First-principles data

monoclinic Sn5MgO6 [Pm] / DFT-LDA / electron band mass: 0.36 mₑ
rhombohedral SnCd3MgSiO8 [R3m] / DFT (PBEsol) / electron band mass: 0.23 mₑ
rhombohedral AsI3 [R-3] / DFT-LDA / electron band mass: 0.40 mₑ
InAlGaSbAs2 [C2] / r2SCAN meta-GGA / electron band mass: 0.05 mₑ
Li12Cl9IBr2 [C2/m] / DFT-LDA / electron band mass: 0.43 mₑ
SnSiGe2O8 [P2/m] / revTPSS / electron band mass: 0.23 mₑ
monoclinic Pb3BaS2O10 [Cm] / DFT (PBE) / electron band mass: 0.86 mₑ
monoclinic Mg2GeZnO4 [P2/m] / DFT (PBE) (remark: doubtful) / electron band mass: 0.81 mₑ
rhombohedral ScYCl6 [R3] / PBE+D3(BJ) (remark: doubtful) / electron band mass: 4.08 mₑ
ZnCdAl4Se8 [C2] / DFT (PBEsol) / electron band mass: 0.18 mₑ
orthorhombic GaIn4P5 [Imm2] / PBEsol+D3(BJ) / electron band mass: 0.06 mₑ
Zr2Co2BiSb [P-4m2] / DFT (PBEsol) / electron band mass: 1.62 mₑ
InSe [R3m], sheet, 3 layers / GLLB-SC / electron band mass: 0.16 mₑ
luzonite-type Ga3InAs4 / r2SCAN+D3(BJ)-ATM / electron band mass: 0.04 mₑ
monoclinic W2SSe3 [C2/m], sheet, 2 layers / DFT-LDA (remark: doubtful) / electron band mass: 0.75 mₑ
monoclinic Ga2InSe2S [Cm], sheet, 1 layer / r2SCAN+rVV10 / electron band mass: 0.22 mₑ